Calculated properties

* N2H4 adsorbed on fluorinated rutile TiO2(110), with 5.2 terminal F and 5.2 bridging F per nm², coverage 0.87 per nm², intact: r2SCAN+rVV10 (remark: the surface is metastable, as it has a lower form) shortest bond length between an N atom of the adsorbate and an Ti atom of the surface 2.22 angstrom, shortest hydrogen bond donated by the adsorbate's N-H group, H···F distance 2.03 angstrom, largest change in N-N bond length on adsorption -0.011 angstrom, maximum adsorption-induced N–H bond length change 0.009 angstrom
* Hf(NEtMe)4 adsorbed on bare TiN(111), ending in Ti, 0.68 intact molecules per nm²: vdW-DF2 (remark: at best metastable, as a reacted form is lower in r2SCAN+rVV10) shortest bond length between an N atom of the adsorbate and an Ti atom of the surface 2.37 angstrom